## cubic ordered Hf0.5Zr0.5Fe2 (space group F-43m)
r2SCAN meta-GGA results
density of states within about 0.4 eV of the Fermi energy: 0.527 states/eV per atom
spin polarization ratio near the Fermi energy: 0.65 %
largest atomic spin magnetic moment: 2.406 Bohr magnetons

## trigonal YPd2ZnGa2 (space group P-3m1), (11-20)-oriented surface, 8.5 Å thick film
DFT (PBEsol) results
surface energy γ: 1.40 J/m²

## rhombohedral InGaAl3Sb5 (space group R3m), (11-20)-oriented surface, 4.4 Å thick film
r2SCAN meta-GGA results
surface energy γ: 0.46 J/m²

## La3Ni2Au2 (space group P-1)
DFT (PBEsol) results
volume per atom: 23.0 A^3/atom

## Sr3Cu2Ge3 (space group Cmcm)
DFT (PBEsol) results
volume per atom: 23.8 A^3/atom

## orthorhombic perovskite SmRhO3
sX-LDA results
magnetic moment per atom: 1.00 Bohr magnetons per atom

## CaCl2 (space group P42/mnm), (101) surface, 3.5 Å film
r2SCAN+D3(BJ) results
calculated min. direct gap: 5.226 eV
experiment: bulk CaCl2 (Pnnm): band gap 10.5 eV (single crystal, XPS and quantum yield)

## orthorhombic NbNiAs (space group Pnma), (0 0 1)-oriented surface, 3.6 Å thick film
BLYP results
density of states within about 0.2 eV of the Fermi energy: 1.044 states/eV per atom

## hexagonal Ta2NbN3 (space group P6_3/mmc)
SOGGA results
density of states within about 0.4 eV of the Fermi energy: 0.275 states/eV per atom

## Sc8Te (space group P-62m), neutral Sc vacancy (11-fold site), 27-atom cell, Sc-rich
r2SCAN meta-GGA results
energy of formation: 1.99 eV

## orthorhombic Al3PAs2 (space group Imm2)
r2SCAN meta-GGA results
lattice constant a: 3.965 angstrom
lattice parameter b: 11.89 angstrom
length of lattice vector c: 5.606 angstrom
ρ: 3.288 g cm⁻³
average nearest-neighbor distance: 2.401 angstrom
min. internuclear distance: 2.374 angstrom

## Ta3Ru2Al (space group P4/mmm), (110) surface, 6.3 Å film
vdW-DF-C09 results
density of states within about 0.2 eV of the Fermi energy: 0.746 states/eV per atom

## tetragonal GaSiTe4 (space group I-4)
DFT-LDA results
density of states within about 0.4 eV of the Fermi energy: 0.620 states/eV per atom

## hexagonal ordered Zn0.75Hg0.25S (space group P6_3mc)
r2SCAN meta-GGA results
volume per atom: 21.0 A^3/atom

## cubic Nb6VAl (space group Pm-3), substitutional molybdenum on the vanadium site, substituted fraction x = 1/4
r2SCAN+rVV10 results
density of states within about 0.4 eV of the Fermi energy: 0.938 states/eV per atom

## tetragonal MgCu2GeSe4 (space group I-42m), (1 0 0)-oriented surface, 14.3 Å thick film
r2SCAN+D3(BJ) results
electron affinity (EA): 5.18 eV